Simulation summary

compound & symmetry & functional & energy of formation [eV per atom] & experimental value \\
\hline
Re7MnB16 & P-6m2 & r²SCAN & -0.4 & - \\
triclinic Cd16Ga15SbO16N16 & P1 & HSE & -0.7 & - \\
αII-vanadyl phosphate & - & r²SCAN+rVV10 & -2.5 & VO(PO4) (phase not stated): formation enthalpy = -1658.5 kJ/mol, or -2.4556 eV/atom (298 K) \\
Nb5MoC6 & Cmcm & r²SCAN & -0.5 & - \\
Ca2Pt(OH)2S2 & C2/m & r²SCAN & -1.7 & - \\
Pd3As & Pnma & HSE & -0.5 & - \\
orthorhombic AlTi15O32 & Amm2 & r²SCAN+U & -3.2 & - \\
trigonal Li3Ga2Nb4O8 & P-3m1 & r²SCAN & -2.3 & - \\
monoclinic KC3ON4H & C2/c & r²SCAN & -0.5 & - \\
monoclinic HgIn4Te2Se & P2/m & r²SCAN+rVV10 & -0.3 & - \\
orthorhombic MoCr2C2 & Cmcm & r²SCAN & 0.1 & - \\
cubic Y4Os2N & Fd-3m & r²SCAN & -0.6 & - \\
triclinic CuIn5Al4F30 & P-1 & r²SCAN+rVV10 & -3.1 & - \\
monoclinic Zn7Ge(SH)12Cl4 & C2 & r²SCAN & -0.6 & - \\
rhombohedral magnesium aluminate & R-3m & r²SCAN & -3.1 & MgAl2O4 (spinel, Fd-3m): formation enthalpy = -2300.3 kJ/mol (298 K, internally consistent dataset, optimised value) \\
Ag2S & Cmcm & r²SCANh & -0.2 & Ag2S (alpha orthorhombic, P21/c): formation enthalpy = -32.59 kJ/mol \\
trigonal zirconium sesquioxide & P-3m1 & r²SCAN & -3.1 & - \\
rhombohedral Re5Pd2 & R-3m & r²SCAN & 0.0 & - \\
RbNa2Li9Si12O30 & C2/m & r²SCAN+rVV10 & -2.8 & - \\
cubic CdZnIn4Se8 & F-43m & r²SCAN+rVV10 & -0.7 & - \\
monoclinic KBa3BiTe2 & Cc & r²SCAN & -1.6 & - \\
monoclinic HfNbO4 & P21/c & r²SCAN & -3.3 & - \\
tetragonal CsLiPt8Cd2In13 & P4/nmm & r²SCAN+rVV10 & -0.5 & - \\
orthorhombic RbNi15N3 & Cmmm & r²SCAN & 0.0 & - \\
rhombohedral germanium telluride & R-3m & r²SCAN+rVV10 & -0.1 & GeTe (R3m): formation enthalpy = -7.8 kcal/mol (298 K) \\
trigonal YV7S14 & P-3 & r²SCAN & -1.2 & - \\
monoclinic aluminium sulfide & Cc & HSE06+D3 & -1.2 & Al2S3 (P61): formation enthalpy = -172.9 kcal/mol (298 K, combustion microbomb calorimetry) \\
monoclinic CuFeGe2O6 & C2/c & r²SCAN+U & -1.6 & - \\
Ta5Hg & C2/m & r²SCAN & 0.1 & - \\
rhombohedral LiCuZnTe2 & R3m & HSE & -0.6 & - \\
monoclinic PtTa2O7 & C2/c & r²SCAN & -2.3 & - \\
RaYPd4Ge2Si2 & P4/mmm & r²SCAN & -0.8 & - \\